DFT results

r2SCAN meta-GGA predicts that Ga<sub>2</sub>SbS<sub>4</sub> (I4/m) (under biaxial strain of +1.6% in the (001) plane) has a frequency of the lowest Γ-point optical mode (negative values denote imaginary frequencies) of -42.37 1/cm.

PET-OMAD-S+D3(BJ) (machine-learned potential) predicts that GaSF (R3m) (P = 6 GPa) has a frequency of the lowest Γ-point optical mode (negative values denote imaginary frequencies) of 75.29 1/cm.

GGA-PBEsol predicts that cubic antiperovskite Ca3GeO (Pm-3m) (+0.75% uniaxial strain along [001]) has a frequency of the lowest Γ-point optical mode (negative values denote imaginary frequencies) of 101.5 1/cm.

r2SCAN meta-GGA predicts that Al<sub>3</sub>PAsSb (P3m1) has a frequency of the lowest Γ-point optical mode (negative values denote imaginary frequencies) of 59.03 1/cm, a directionally averaged lattice thermal conductivity κ<sub>L</sub> at 300 K of 37.63 W/m·K, an in-plane (⊥ c) lattice thermal conductivity at 300 K of 43.26 W/m·K, a c-axis lattice thermal conductivity at 300 K of 26.39 W/m·K and an isotopically pure lattice thermal conductivity κ<sub>pure</sub> at 300 K, averaged over x, y and z of 38.32 W/m·K.

HSE06 hybrid DFT gives CaF2-type CrO<sub>2</sub> a frequency of the lowest Γ-point optical mode (negative values denote imaginary frequencies) of 388.6 1/cm.

r2SCAN meta-GGA gives In<sub>4</sub>NSb<sub>3</sub> (Amm2) a frequency of the lowest Γ-point optical mode (negative values denote imaginary frequencies) of 30.65 1/cm.

r2SCAN meta-GGA predicts that Cu2ZnSiS2Se2 (Fmm2) (at 4 GPa) has a frequency of the lowest Γ-point optical mode (negative values denote imaginary frequencies) of 68.05 1/cm.

SevenNet-l3i5 (machine-learned potential) gives Sr3InO (Pm-3m) (-2% biaxial strain in the (001) plane) a frequency of the lowest Γ-point optical mode (negative values denote imaginary frequencies) of 66.60 1/cm.

GGA-PBEsol predicts that Pt<sub>5</sub>PdGe<sub>2</sub>Si (Amm2) has a frequency of the lowest Γ-point optical mode (negative values denote imaginary frequencies) of 52.38 1/cm, an electron-phonon interaction constant lambda of 0.314 and a mean free path of electrons at 300 K of 9.214 nm.

r2SCAN meta-GGA predicts that Cs<sub>2</sub>AuCl (R3m) has a frequency of the lowest Γ-point optical mode (negative values denote imaginary frequencies) of 43.22 1/cm.

As measured, ZrO2 (monoclinic, P21/c) has a thermal conductivity of 7.1 W/(m K) (ceramic, 298 K, undoped). r2SCAN meta-GGA predicts that monoclinic ZrO2 (P21/c) (-3.6% uniaxial strain along [010]) has a frequency of the lowest Γ-point optical mode (negative values denote imaginary frequencies) of 98.87 1/cm, a directionally averaged lattice thermal conductivity κ<sub>L</sub> at 300 K of 10.69 W/m·K and an isotopically pure lattice thermal conductivity κ<sub>pure</sub> at 300 K, averaged over x, y and z of 10.79 W/m·K.

PET-OMat-S+D3(BJ) (machine-learned potential) gives ordered Sc<sub>0.75</sub>In<sub>0.125</sub>Al<sub>0.125</sub>N (R3m) a frequency of the lowest Γ-point optical mode (negative values denote imaginary frequencies) of 72.76 1/cm, a directionally averaged lattice thermal conductivity κ<sub>L</sub> at 300 K of 12.27 W/m·K, an in-plane (⊥ c) lattice thermal conductivity at 300 K of 14.23 W/m·K, a c-axis lattice thermal conductivity at 300 K of 8.336 W/m·K and an isotopically pure lattice thermal conductivity κ<sub>pure</sub> at 300 K, averaged over x, y and z of 12.27 W/m·K.

As measured, unstrained CuAlS2 (chalcopyrite, I-42d) has a refractive index of 2.4. r2SCAN+D3(BJ)-ATM predicts that CuAlS<sub>2</sub> (P6<sub>3</sub>/mmc) (uniaxially strained by +2.4% along [11-20]) has a frequency of the lowest Γ-point optical mode (negative values denote imaginary frequencies) of 22.77 1/cm, an average ε<sub>∞</sub> of 6.240 and a static refractive index n(0) averaged over directions of 2.498.

PET-OMat-S (machine-learned potential) predicts that Lu<sub>2</sub>Ti<sub>2</sub>O<sub>7</sub> (C2/m) has a frequency of the lowest Γ-point optical mode (negative values denote imaginary frequencies) of 102.4 1/cm.

r2SCAN meta-GGA predicts that Be<sub>2</sub>Cd<sub>3</sub>STe<sub>4</sub> (R3m) has a frequency of the lowest Γ-point optical mode (negative values denote imaginary frequencies) of -149.9 1/cm.

HISS predicts that Ta<sub>2</sub>Si (I4/mcm) (uniaxially strained by +2.4% along [100]) has a frequency of the lowest Γ-point optical mode (negative values denote imaginary frequencies) of 120.5 1/cm.